First-principles data

At the DFT (PBEsol) level, monoclinic Ge4BiSb3Se10 in Pm, no. 6 shows a Sb–neighbour distance averaged over the 6 closest atoms of 2.859 Å and a Bi–neighbour distance averaged over the 6 closest atoms of 2.917 Å.

According to DFT (PBE), monoclinic Pd3Sb2Se2 in C2/m, no. 12 has a Sb–neighbour distance averaged over the 6 closest atoms of 2.857 Å.

According to DFT (PBEsol), orthorhombic Mg6SbPAs2 in Fmm2, no. 42 has a Sb–neighbour distance averaged over the 6 closest atoms of 2.860 Å.

At the DFT (PBEsol) level, monoclinic Ge2BiSbTe5 in Cm, no. 8 shows a Sb–neighbour distance averaged over the 6 closest atoms of 3.051 Å and a Bi–neighbour distance averaged over the 6 closest atoms of 3.095 Å.

According to DFT (PBEsol), triclinic Li4Sc2BiSbS8 in P-1, no. 2 has a Sb–neighbour distance averaged over the 6 closest atoms of 2.703 Å.

According to r2SCAN meta-GGA, triclinic Ta6NbSbN8O8 in P1, no. 1 has a Sb–neighbour distance averaged over the 6 closest atoms of 2.036 Å.

According to DFT (PBE), monoclinic ordered BiSb0.5As1.5 in Cm, no. 8 has a Sb–neighbour distance averaged over the 6 closest atoms of 3.138 Å and a Bi–neighbour distance averaged over the 6 closest atoms of 3.180 Å.